Calculated properties

Calculations on the reaction Ru(tmm)(CO)3 → Ru(tmm)(CO)2* + CO* (Ru(tmm)(CO)3 = tricarbonyl(trimethylenemethane)ruthenium) at a full inhibitor layer of methanesulfonic acid (bound by MeSO3H → CH3SO3* + ½ H2; 5.7 per nm²), less one molecule per cell, on bare ruthenium(0001) (1.57 nm² surface unit cell) with optB88-vdW//r2SCAN+rVV10 (remark: not checked against measurements; a structure isn't fully relaxed; a surface atom is drawn up, over an unknown barrier; from a constrained structure, not a true saddle; the inhibitors move aside, over an unknown barrier) yield a transition-state energy (relative to the separated reactants) of 2.91 eV, an activation barrier (from the adsorbed state) of 3.70 eV and a shift of the transition-state energy by the inhibitor (inhibited less uninhibited surface, each at its best site) of 6.06 eV.
Calculations on the MoH(CO)3 adsorbate on Mo(110) with rev-vdW-DF2 yield a net Bader charge on the adsorbate of -2.75 e, a work function change on adsorption (one adsorbate per 1.12 nm²) of 0.18 eV and a highest harmonic wavenumber of the adsorbate of 1439 cm-1.
With DFT-r2SCAN, we obtain for a Ga atom (neighbours O at 1.82, 1.83 and 1.83 Å; H at 1.66 Å; nearest metal Ga at 2.84 Å; 1.66 Å from the defect) at an O vacancy holding one H (charge 0; as H on metal; the missing O was bonded to 1 Ga and 2 Zn; nearest metals Zn at 1.9 Å, Ga at 1.9 Å, Zn at 2.2 Å, Ga at 2.8 Å and Zn at 2.9 Å) in amorphous InGaZnO4 (remark: not checked against measurements; a learned potential made the glass; the structure isn't a minimum in HSE06; this method's Ga and In couplings were 30 to 70% too small in two measured radicals; the isotropic part lacks core polarization; this form is never the stable one in HSE06) an isotropic ⁶⁹Ga hyperfine coupling of 205 MHz, a principal ⁶⁹Ga hyperfine value (smallest in size) of 193 MHz, a principal ⁶⁹Ga hyperfine value (middle in size) of 193 MHz and a principal ⁶⁹Ga hyperfine value (largest in size) of 231 MHz.
With DFT-r2SCAN, we obtain for the 50° asymmetrical (-3 0 1)//(-5 -1 8) boundary in C11b-structured MoSi2 an excess volume per area of 0.39 Å, a shortest Si-Si distance of 2.33 Å, a shortest Si-Mo distance of 2.41 Å and a shortest Mo-Mo distance of 2.71 Å.
With rev-vdW-DF2, we obtain for the reaction HiPr-amd* → iPr-amd* + H* on Al/Ni-terminated NiAl(110) (HiPr-amd: N,N'-diisopropylacetamidine, iPr-amd: N,N'-diisopropylacetamidinate) (remark: this method missed its lab check) an activation barrier from the adsorbed reactant of 0.60 eV and an energy of the transition state relative to the gas-phase reactant of -0.80 eV.
Calculations on the reaction HfCp(NMe2)3 → C11H22HfN3* + H* (by C-H scission, with the H going to the surface's N; HfCp(NMe2)3 = (cyclopentadienyl)tris(dimethylamido)hafnium) on bare TiN(100) (1.16 nm² cell) with rev-vdW-DF2//r2SCAN+rVV10 (remark: r2SCAN+rVV10 missed its lab check on barriers; crowded by its periodic images) yield an activation barrier (from the adsorbed state) of 1.23 eV and a transition-state energy (relative to the separated reactants) of -0.42 eV.
With r2SCAN+rVV10, we obtain for the reaction Ge-O + H2 → Ge-H + H-O of one molecule with one Ge-O bond in a-GeO2 (attack on the Ge of an GeO4 unit at one 1.77 Å bond chosen for a low saddle point, leaving O shared by 2 Ge with a bridging angle of 116°) (remark: not checked against measurements; a learned potential made the glass) an energy of the molecule beside the bond before it reacts (relative to the free gas and the empty glass) of -0.10 eV.
Calculations on the reaction O-H* + SiMe(NMe2)3 → O-SiMe(NMe2)2* + HNMe2 (SiMe(NMe2)3 = tris(dimethylamino)(methyl)silane) on amorphous HfO2 surface bearing 6.7 OH groups per nm² (1.19 nm² slab cell, gas phase at 10 Pa) with transition-state theory on r2SCAN+rVV10 (remark: this method missed its lab check on sticking probabilities; one patch of a glass that a learned potential made) yield a Arrhenius activation energy of the reaction from the adsorbed state (250 °C) of 1.15 eV, a log10 of the prefactor of the reaction from the adsorbed state in s⁻¹ (250 °C) of 11.5, a log10 of the rate constant of the reaction from the adsorbed state in s⁻¹ (250 °C) of 0.5, a log10 of the reverse rate constant in s⁻¹ (250 °C) of -4.1 and a log10 of the reaction probability per collision (250 °C) of -8.3.
Calculations on vacancy-mediated migration of Co in NbB2 (P6/mmm) (substitutional on the Nb site, paired with V_Nb) with DFT-r2SCAN (remark: this method missed its lab check; the ideal crystal is unstable in this method; an upper bound; a lower path may be missing) yield an activation energy of diffusion at a fixed vacancy concentration of 4.77 eV.
Calculations on aqueous Si-Si bond breaking by H2O with the aid of 1,2-diaminoethane for silicon modeled as a Si(OH)3-SiH3 cluster (1 M etchant, 3 more waters treated explicitly, associative channel) with PBE0-D3(BJ)/SMD//B3LYP-D4 (remark: this method missed its lab check; the change with temperature is unreliable) yield a log10 of the Eyring rate per bond in s⁻¹ (80 °C, 1 mol/L of etchant) of 4.1.
With DFT-r2SCAN, we obtain for an O atom (bonded to 2 In and 1 Ga; 3.19 Å from the defect) at an O vacancy (charge 0; the missing O was bonded to 3 In; nearest metals In at 1.4 Å, In at 2.1 Å, In at 2.2 Å, In at 3.2 Å and In at 3.6 Å) in amorphous multicomponent oxide with In, Ga and Zn cations in a mole ratio of 10:1:1 (remark: not checked against measurements; a learned potential made the glass; with the core hole its sign may differ) an initial-state O 1s binding-energy shift (relative to its element's mean in the defect-free film) of -0.07 eV and an initial-state O 1s binding-energy shift (relative to the same atom without the defect) of 0.03 eV.
Calculations on AlCl3 adsorbed on hydroxylated MgO(111), with 13.1 bridging OH per nm² (coverage 1.09 per nm², intact) with RPBE-D3//r2SCAN+rVV10 (remark: not checked against measurements; counts from the monomer, though the vapour can be largely dimers) yield an adsorption energy (negative if bound) of -2.80 eV.